crystal & case & theory & result \\
\hline
α-cristobalite SiO₂(101) with a single-silanol density of 4.9 nm⁻² & reaction O-SiH(NMe2)2* + MeOH → O-SiH(NMe2)(OMe)* + HNMe2 (co-reactant's ligand exchange; following O-H* + SiH(NMe2)3 → O-SiH(NMe2)2* + HNMe2; the grafted Si is bonded to one O of the surface), in-plane supercell area of 1.63 nm² & r²SCAN+rVV10 & ΔE_ZPE for the forward barrier from the adsorbed state 0.02 eV; ZPE(TS) − ZPE(separated reactants) 0.04 eV; ZPE contribution to the adsorption energy of the intact reactant 0.02 eV; ΔZPE (separated reactants → separated products) 0.04 eV \\
H-Ge(111) surface with each top Ge atom singly terminated & etch step (*Ge)GeH2F + HCl(g) → *GeH + GeH2ClF(g) (HCl breaking the last Ge-Ge back bond), simulation cell of 1.25 nm² & r²SCAN+rVV10 & ZPE(TS) − ZPE(adsorbed reactant) -0.07 eV; change in zero-point energy from the separated reactants to the transition state -0.02 eV; change in zero-point energy upon adsorption, before reaction 0.04 eV; ΔZPE of reaction (isolated reactants to isolated products) 0.04 eV \\